DFT results

formula; symmetry; case; functional; remark; result
the gas-phase dissociative electron attachment e⁻ + TiCl3(OH) → TiCl2(OH) + Cl⁻; -; -; r²SCAN-D4//ωB97X-D3(BJ); not checked against measurements; 0 K thermochemical threshold energy 0.66 eV
gas-phase reaction e + AlF(OH)₂ → Al(OH)₂ + F⁺ + 2e; -; -; B2GP-PLYP-D3(BJ)//ωB97X-D3(BJ); not checked against measurements; 0 K thermochemical threshold energy 24.08 eV
interstitial B at the coincidence interface of Si-terminated CoSi2(111) with two sheets of graphene; -; one solute atom per 1.10 nm², matched at 3:7 surface cells, rotated by 10.9°, graphene strained by 0.1% and 0.1%; r²SCAN+rVV10; "not checked against measurements; an idealized interface, with no sites tried inside the graphene"; segregation energy for the energetically preferred site, interstitial solute in bulk CoSi₂ as reference (negative = stable segregation) -1.86 eV
Cu2O(100) with 5.6 bridging OH per nm² (a model of copper's native oxide); -; "reaction Ta(NMe2)5 → Ta(NMe2)4* + NMe2* (with further changes of bonds; Ta(NMe2)5 = pentakis(dimethylamido)tantalum), 1.43 nm² cell, gas at 10 Pa"; transition-state theory on r²SCAN+rVV10; "this method missed its lab check on sticking probabilities; the saddle may be that of another motion; with estimated vibrations"; "log10 A (s⁻¹), reaction from the adsorbed state, 250 °C 11.1; log10 of the rate constant from the adsorbed state in s⁻¹ at 250 °C 5.3"
gas-phase dissociative ionization e⁻ + Mo(C4H6)(CO)2 → Mo(CO)2 + 1,3-C4H6⁺ + 2 e⁻; -; ligand: butadiene; ωB97M-V//ωB97X-D3(BJ); "not checked against measurements; a ground state's spin is unsure"; 0 K thermochemical threshold energy 11.73 eV
Sb substituting for the Si atom at a dangling-bond site (three C back bonds) near the interface between SiO₂ and the polar faces of 4H-SiC; -; at a depth of 0.8 Å in 4H-SiC, measured from interface 1 between its Si face (0001) and SiO₂; TASK; "one site in one model; shallow levels aren't counted"; "stable charge state q at E_F = E_V (4H-SiC) 1 e; stable charge state at the CBM of 4H-SiC 0.00 e"
tin in place of an titanium atom in amorphous TiSi; -; average over sites; PBEsol on r²SCAN geometries; "not checked against measurements; a learned potential made the glass"; substitutional formation energy referenced to bulk Sn and bulk Ti 1.81 eV
low-density amorphous InGaZnO₄ (5.24 g/cm³); -; "Zn atom (neighbours O at 1.91, 1.98, 2.01 and 2.09 Å; nearest metal Zn at 3.11 Å; 2.3 Å from the defect) at an O vacancy (charge +2; the missing O was bonded to 2 In and 1 Zn; nearest metals In at 2.0 Å, In at 2.1 Å, Zn at 2.3 Å, Ga at 3.1 Å and Zn at 3.2 Å)"; r²SCAN ΔSCF; "not checked against measurements; a learned potential made the glass; includes a lasting rearrangement of the glass; without the cell's charged background, about 0.2 eV higher per unit of positive charge"; ΔBE(Zn 2p) relative to the Zn mean in the defect-free film 0.12 eV
polar Pca2₁ phase of Hf₀.₅Zr₀.₅O₂ with 6.25 cat.% Yb and compensating vacancies on 1.56% of O sites; -; zero stress, one Hf₁₅Zr₁₅Yb₂O₆₃ SQS supercell, coherent switching, oxygen moving across the cation planes, Pbcm pathway; r²SCAN+rVV10; 4f levels left out; "transition-state cell volume normalised by the number of cation sites 33.01 Å³; computed band gap (at the transition state) 3.73 eV"
wurtzite AlN; P63mc; Fe on Al's site, neutral, 5 unpaired electrons, 1e20 defects/cm³, averaged over directions; PBEsol (partly with r²SCAN force constants) + T-matrix and Boltzmann transport; "the same calculation in r2SCAN missed its lab check; leaves out scattering by the defect's spin or reorientation"; "κ_L (300 K, defect mass perturbation only) 209 W/m·K; κ_lat at 300 K with the defect modeled as a pure force-constant perturbation 262 W/m·K"
F_O defect in a-In-Ga-Zn-O with a cation ratio of In:Ga:Zn = 1:1:4; -; charge: +1, species: fluoride, F neighbors: Ga 1.93 Å, Zn 2.04 Å, Zn 2.27 Å; r2SCAN meta-GGA; a learned potential made the glass; "harmonic wavenumber of the highest localised defect vibration (host immobilised) 388 cm⁻¹; net Bader charge of that fluorine atom -0.79 e"
bare TiN(100) surface; -; "reaction SiMe3(NEt2) → C7H18NSi* + H* (by C-H scission, on the surface's metal atoms; SiMe3(NEt2) = (diethylamino)trimethylsilane), cell footprint 1.16 nm²"; r²SCAN+rVV10; this method missed its lab check on barriers; "transition-state energy relative to the adsorbed state 1.81 eV; E_TS − E(separated reactants) 0.80 eV"
a-La₂Si₂O₇; -; reaction Si-O + H2O → Si-OH + H-O of one molecule with one Si-O bond, for the bond with the lowest-energy transition state found; PBE0-D3(BJ) on r²SCAN+rVV10 geometries; "barely checked against measurements; a learned potential made the glass; probably about 0.2 eV too low, to judge by coupled cluster on molecules; the search is unsure in glasses with a metal; the attacked bond doesn't fully break; includes the molecule's move from another atom, where it may react more easily"; ΔE‡ relative to the molecule's lowest minimum beside the bond 0.55 eV
a-SiO₂ with OH coverage of 4.1 nm⁻²; -; "N atom (in a molecule with no bond to the surface; bonded to 2 C; accepting an H bond from O) of intact adsorbed 1,2,4-triazole, adsorbate coverage of 0.69 per nm²"; r²SCAN on r²SCAN+rVV10 geometries; "one small patch, and a learned potential made the glass; the surface is metastable, as it has a lower form"; "ground-state Bader charge of N -1.29 e; Bader charge of N with the core hole (hole charge included) -1.15 e; Bader electrons gained by the adsorbate upon core-hole creation (overestimates the charge transfer) 0.11"
an interstitial O2 molecule in amorphous In-Ga-Zn oxide (In:Ga:Zn = 1:1:2); -; -; HSE06 hybrid DFT; "a learned potential made the glass; not checked against measurements, and a related check on crystals missed"; standard deviation over sites beside voids of the effective correlation energy U 0.40 eV
amorphous In-Ga-Zn oxide (In:Ga:Zn = 1:3:6); -; "O atom (bonded to 1 In, 2 Ga and 1 Zn; 2.71 Å from the defect) at interstitial H (charge +1; as a hydroxyl; nearest metals Ga at 2.4 Å, Zn at 2.4 Å, Ga at 2.6 Å, In at 2.9 Å and Ga at 3.1 Å)"; HSE06 on r²SCAN geometries; "such values missed their lab check; a learned potential made the glass"; C_Q(¹⁷O) 2.51 MHz
an isolated pair of neutral S atoms; -; lowest electronic state found, relative to the separate atoms; scalar-relativistic CCSD(T); not checked against measurements; "energy relative to the separated atoms at R = 0.45 Å 873.1 eV; energy relative to the separated atoms at R = 0.5 Å 646.8 eV; energy relative to the separated atoms at R = 0.6 Å 380.7 eV; energy relative to the separated atoms at R = 0.7 Å 242.1 eV; energy relative to the separated atoms at R = 0.8 Å 162.2 eV; energy relative to the separated atoms at R = 0.9 Å 108.4 eV"
the gas-phase dissociative electron attachment e⁻ + SnF3(OH) → SnF2(OH) + F⁻; -; -; B2GP-PLYP-D3(BJ)//ωB97X-D3(BJ); not checked against measurements; 0 K thermochemical threshold energy 1.23 eV
gas-phase reaction Zn(nacnac)2 → Zn(nacnac) + nacnac; -; nacnac: N,N'-dimethyl-2,4-pentanediiminato; a collision-limit estimate on PBE0-D3(BJ); not checked against measurements; "common logarithm of an upper bound on the high-pressure-limit rate constant in s⁻¹ at 200 °C -22.0; common logarithm of an upper bound on the high-pressure-limit rate constant in s⁻¹ at 300 °C -14.4; common logarithm of an upper bound on the high-pressure-limit rate constant in s⁻¹ at 400 °C -9.0"
Zr(NMe2)4 adsorbed on Ge(100)-(2×1), with one H on each dimer atom; -; non-dissociative adsorption, θ = 0.78 nm⁻²; rev-vdW-DF2//r²SCAN+rVV10; not checked against measurements; E_slab+ads − E_slab − E_ads,free -0.60 eV
antiphase boundary on (1 1 1) with displacement vector 1/2[1 -1 0] in L12 Al3Sc; -; -; r²SCAN + Landauer transport; this method missed its lab check on pure metals' clean boundaries; "resistance-area product 1.16 fΩ m²; mean probability of electron backscattering at the interface 38.8 %; Landauer conductance per unit area 0.3335 ×10¹⁵ S/m²"
NiSi; Pnma; freestanding 0.5-nm-thick (010)-oriented thin film, 3-atomic-layer-thick film; r2SCAN meta-GGA; -; electronic density of states at the Fermi energy, N(E_F) 0.357 states/(eV atom)
gas-phase reaction Zr(SiH3)(NMe2)3 → Zr(NMe2)3 + SiH3; -; -; a collision-limit estimate on CCSD(T)//PBE0-D3(BJ); not checked against measurements; "common logarithm of an upper bound on the high-pressure-limit rate constant in s⁻¹ at 200 °C -12.7; common logarithm of an upper bound on the high-pressure-limit rate constant in s⁻¹ at 300 °C -7.3; common logarithm of an upper bound on the high-pressure-limit rate constant in s⁻¹ at 400 °C -3.5"
gaseous WOCl4 in the saturated vapor over solid WOCl4; -; chain structure, space group I4, 1 formula unit per primitive cell; PBE0-D4//rev-vdW-DF2; "the same calculation in rev-vdW-DF2 missed its lab check on differences between like compounds; melting and decomposition are ignored"; vapor mole fraction y_i at P_sat = 1 Torr 1
otherwise H-terminated InN(0001)-(2×2) with N adatoms; -; reaction NH2* + H* → NH3(g) (recombinative desorption) at an adatom and the nearest rest atom (N-H and In-NH2), cell cross-section 1.30 nm² parallel to the surface; RPBE//r²SCAN+rVV10; r2SCAN+rVV10 missed its lab check on barriers; "E_a 1.66 eV; reverse activation energy from the adsorbed products 0.34 eV"
otherwise hydrogen-covered silicon (001)-(2×1) surface; -; reaction Si3H8(g) → Si2H5* + SiH3* (dissociative adsorption) at neighbouring atoms of two dimers in one row (bare Si and bare Si), cell cross-section 2.36 nm² parallel to the surface; transition-state theory on rev-vdW-DF2//r²SCAN+rVV10; r2SCAN+rVV10 missed its lab check on barriers; "log10 k (s⁻¹) for barrier crossing from the adsorbed state, 800 °C 11.4; log10 k (s⁻¹) for barrier crossing from the adsorbed state, 1000 °C 11.5"
amorphous sp² network of BN; -; one N2 molecule, lowest-energy solute site in one amorphous cell, centred 2.8 Å from the nearest atom of the solute-free host, minimum solute–host separation r(N–B) = 2.72 Å; r²SCAN on r²SCAN+rVV10 geometries; "not checked against measurements; the glass is a bond-switching model; for the intact gas, which may also react with the glass"; solution energy E_sol (gas-phase reference, negative = bound) 0.17 eV
wurtzite AlN with Sc on 25% of the cation sites, with the dopants filling adjacent basal planes in turn; -; stress-free, Al36Sc12N48 cell, single domain; r2SCAN meta-GGA; -; "piezoelectric stress constant e33 1.35 C m⁻²; piezoelectric stress constant e31 -0.46 C m⁻²; piezoelectric stress constant e15 -0.42 C m⁻²; effective piezoelectric stress coefficient e31,f of a clamped film -0.97 C m⁻²"
single P dopant replacing a host atom 1.8 Å under the Cu(100) surface; -; -; RPBE on rescaled rev-vdW-DF2 geometries; the same calculation in rev-vdW-DF2 missed its lab check on pure metals; "reaction energy of P-for-Cu substitution by PH₃ gas, with 3/2 H₂(g) and solid Cu as by-products 0.44 eV; seg. energy (ref. like site at depth 5.4 Å, negative favors this site) 0.16 eV"
wurtzite CdSe; P63mc; interstitial Si; HSE06 hybrid DFT; "a lower state may be missing; the guest may have taken a host atom's site; spin-orbit coupling matters here, and is left out; this method missed its lab check"; "(+4/+2) CTL above the VBM 0.42 eV; (+4/+2) CTL below the CBM 1.16 eV"
pristine Ta(110); -; ordered monolayer of the thiol C2H6S (R-SH → RS* + ½ H2, R = ethyl), 3.72 molecules/nm², 2 per cell; rev-vdW-DF2; not checked against measurements; "average reaction energy per adsorbate (uncoated surface and gas as reference, negative = favourable) -2.96 eV; monolayer formation energy per unit area from the uncoated surface and the gas (negative if favourable) -11.0 eV/nm²; work function of the bare surface 5.00 eV"
a free-standing (100) film of 8 cation layers cut from tetragonal (P42/nmc) HfO2; -; indexed on a 3.6 × 3.6 × 5.2 Å cell, with 1 NH3 taken up on each face per 37 Å² cell; r²SCAN on r²SCAN+rVV10 geometries; not checked against measurements; parent bulk phase energy with the monoclinic (P21/c) bulk set to zero 147.5 meV per cation